Within LAK, TaIrRhZn in I$\bar{4}$m2, #119 is found to have a formation energy of -0.69 eV atom⁻¹. Within BEEF-vdW, Cs2PbCl2At2 in I4/mmm (-2% uniaxial strain along [110]) is found to have a calculated VBM–CBM gap of 2.45 eV. LaLuNb$_{2}$O$_{8}$ in Cm, #8 (-2% biaxial strain in the (001) plane) was studied in GGA-PBEsol, where its lowest zone-center optical phonon frequency (negative if imaginary) equals 69.96 1/cm, its ε$_{∞}$ (isotropic average) equals 5.324 and its n$_{∞}$ (orientational average) equals 2.307. LaNiCu$_{2}$ in R$\bar{3}$m, #166 was studied in mBEEF, where its formation energy equals -0.17 eV atom⁻¹. Nb$_{2}$CoSi$_{2}$ in Immm, #71 was studied in HSE (remark: without LO-TO splitting), where its ω$_{max}$(Γ) equals 491 1/cm. Within r2SCAN+D3(BJ), ordered HfS$_{0.6}$SeTe$_{0.4}$ in P3m1, #156 (+1.5% biaxial strain in the (0001) plane) is found to have a V/N of 26.0 Å^3/atom. Within N12, ordered La$_{2}$Se$_{2.75}$S$_{0.25}$ in Pm, #6 is found to have a V/N of 27.0 Å^3/atom. Within TM, AgCu$_{2}$VSe$_{4}$ in P$\bar{4}$2m, #111 is found to have an average electron effective mass of 1.85 mₑ. KCdP in P$\bar{6}$m2, #187 was studied in HSE, where its calculated smallest direct gap equals 0.959 eV. Cs$_{2}$MnCl$_{5}$Br in I4mm, #107 was studied in r2SCAN0, where its calculated VBM–CBM gap equals 2.49 eV. ScInAl2N4 in P-4m2 (+2.4% biaxial strain in the (100) plane, other dimensions held) was studied in r²SCAN, where its energy difference ΔE with respect to the unstrained lattice equals 17.64 meV atom⁻¹ and its ⟨σ$_{∥}$⟩ (tension positive) equals 9.145 GPa. Ca$_{3}$SnTe$_{4}$ in Pm$\bar{3}$m, #221 was studied in GGA-PBEsol, where its average electron effective mass equals 0.09 mₑ. Within AM05, LiAlS2 in I-42d is found to have a calculated smallest direct gap of 3.542 eV. In experiments on BaMgF4 (Cmc21), the refractive index is 1.4652 (single crystal, at 644.025 nm, middle principal value, 295 K). BaMgF4 in Cmcm was studied in HSE06+BSE, where its E$_{B}$ of the lowest-lying direct exciton equals 1.270 eV, its lowest dipole-allowed exciton energy equals 8.141 eV and its refractive index at λ = 589 nm from the Bethe–Salpeter equation equals 1.543. Within r²SCAN, FeCu4S4 in I-42m (+3% uniaxial strain along [001]) is found to have a lowest zone-center optical phonon frequency (negative if imaginary) of 85.89 1/cm. Within vdW-DF2, CuGe$_{2}$As$_{3}$ in Imm2, #44 is found to have a density of states within about 0.2 eV of the Fermi energy of 0.188 states/eV per atom. Within GGA-PBEsol, defect stannite ZnGa$_{2}$Se$_{4}$ is found to have a V/N of 23.3 Å^3/atom. Al2C3N6 in R-3c was studied in HSE, where its calculated VBM–CBM gap equals 4.21 eV. Within PET-OMAD-S (machine-learned potential), Al5P2As2Sb in Imm2 (at 6 GPa) is found to have a V/N of 21.3 Å^3/atom. ordered Ge$_{0.5}$Si$_{2.5}$C in Amm2, #38 (at 4.5 GPa) was studied in HSE, where its calculated VBM–CBM gap equals 0.00 eV. Within PET-MAD-S 1.6 (machine-learned potential), KSbF$_{6}$ in Fm$\bar{3}$m, #225 is found to have a C$_{11}$ of 51.56 GPa, a C$_{12}$ of 0.47 GPa and a C$_{44}$ of 0.27 GPa. Within LDA, TaSn$_{3}$S$_{5}$Te$_{2}$Se in Pm, #6 (remark: doubtful: it includes the strain energy of another functional's geometry) is found to have a TaSn$_{3}$S$_{5}$Se$_{3}$–TaSn$_{3}$S$_{5}$Te$_{3}$ mixing energy (Pm endmembers as reference) of 5.601 meV atom⁻¹. Within PBEsol+DMFT, Mn$_{4}$Pt$_{3}$Ni in P4/mmm, #123 (on the lattice of Mn4Co3Ni) is found to have a maximum long-time d-shell magnetic moment in the paramagnetic phase of 3.485 μ_B and a largest instantaneous d-electron local moment of 3.650 μ_B. Nb6PtSn in Pm-3 was studied in r²SCAN, where its crystal density equals 10.09 g/cm^3, its average distance from each atom to its closest neighbor equals 2.636 angstrom, its lattice parameter a equals 5.235 angstrom and its mean distance between the platinum site and the 12 closest atoms equals 2.909 angstrom.